{"formula": "the reaction Ir(CH2CHCH2)(CO)3* → Ir(CH2CCH2)(CO)3* + H* on Ir(111) precovered with 5.6 NH per nm²", "case": "1.61 nm² cell", "xc": "RPBE//rev-vdW-DF2", "remark": "the layer has a lower arrangement that the search missed; the layer rearranges into a higher form than its reference, and a lower one may exist; the search may have missed a lower arrangement of the layer", "TS energy vs. gas-phase reactant [eV]": 0.03, "transition-state energy relative to that on the clean surface, both referenced to the gas phase [eV]": 1.30}
{"formula": "adsorbed (CH3)2NNH2 → adsorbed CH3N(CH2)NH2 + adsorbed H on Ru(0001) bearing 1.9 adsorbed chd per nm²", "case": "1.59 nm² cell, chd: 1,3-cyclohexadiene", "xc": "RPBE//rev-vdW-DF2", "remark": "any barrier to entering the layer is left out", "TS energy vs. gas-phase reactant [eV]": 0.93}
{"formula": "reaction TiCpCl3* → TiCl3* + (Cp)* on Al-terminated γ-TiAl(110) precovered with 6.6 H per nm²", "case": "periodic surface cell of 1.37 square nanometres", "xc": "rev-vdW-DF2", "remark": "this method missed its lab check on clean surfaces' barriers; counts from the reactant's rearranged layer; the top may be too high, as its layer is in a higher form than the reactant's; DFT didn't follow the whole path", "TS energy vs. gas-phase reactant [eV]": -0.78}
{"formula": "Al(CH3)2Cl* → Al(CH3)Cl* + CH3* step on Al-terminated RuAl(100) already holding 6.5 CH3* per nm²", "case": "periodic surface cell of 1.07 square nanometres", "xc": "rev-vdW-DF2", "remark": "this method missed its lab check on clean surfaces' barriers; the saddle has no imaginary mode on a rigid slab; the layer rearranges into a higher form than its reference, and a lower one may exist", "TS energy vs. gas-phase reactant [eV]": 0.87}